First-principles data

Formula & System & Functional & Isotropic ¹⁴N hfcc [MHz] & Nitrogen-14 anisotropic hyperfine parameter (A∥ − a)/2 [MHz] & ¹⁴N quadrupole coupling constant e²qQ/h [MHz] & Voronoi spin population of the atom [electrons] \\
\hline
aluminum nitride & S(N)–Be(Al) complex, charge +1, spin 1/2, about Cs symmetry, nucleus: N with 4 Al at 1.89 Å, 2.89 Å from the atom with the most spin & DD-PBE0 on HSE06 geometries & 2.68 & 2.23 & 0.17 & 0.038 \\